{"formula": "MoPdSe4", "sg": "P21/c", "xc": "PBEsol", "mean Pd–neighbor distance (6 nearest neighbors) [Å]": 2.583, "mean Mo–neighbor distance (6 nearest neighbors) [Å]": 2.489}
{"formula": "Ni2PdO4", "sg": "Cmmm", "xc": "r2SCAN", "remark": "not the ground state", "mean Pd–neighbor distance (6 nearest neighbors) [Å]": 1.995}